Simulation summary

formula; symmetry; theory; K0 [GPa]
Mg2Ni3Pt; R-3m; DFT (r2SCAN); 135